Sn4O2IBrF2 (Pmna) by r2SCAN -> formation energy -1.45 eV/atom
Al3Ti4Ta2NbO20 (C2/m) by r2SCAN -> theoretical least direct gap 3.24 eV
BaAu2SiS4 (I222) by r2SCAN -> net magnetic moment 0.00 μB/atom
ScTi<sub>3</sub>Mo<sub>2</sub>C<sub>6</sub> (#166) by r2SCAN -> logarithmic mean energy of the phonons that couple in r2SCAN 33.1 meV, London penetration depth without defects in r2SCAN 105 nm, coherence length without defects in r2SCAN 5 nm, spread of the superconducting gap over the Fermi surface in r2SCAN 42 %, product of λ and the phonons' mean square energy in r2SCAN 2401 meV², depairing current density without defects 179 MA/cm²
KBa3AgHgSb2 (Pmm2), (010) surface by r2SCAN -> surface energy 0.42 J/m2
chalcopyrite BeSnAs2 (I-42d) by r2SCAN -> shear modulus 47 GPa, Young's modulus 114 GPa
InSn2Br5 (I4/mcm), (103) surface by r2SCAN+rVV10 -> surface energy 0.20 J/m2
YRhO<sub>3</sub> (#62), gap: HSE06, wavelength: 193, period: 100, width: 30, height: 150 by an index that was given by hand (remark: with an index that was given by hand) -> wire-grid extinction ratio at 193 nm 49.7 dB, wire-grid transmittance at 193 nm 28 %, film's refractive index n at 193 nm 2.24, film's extinction coefficient k at 193 nm 1.14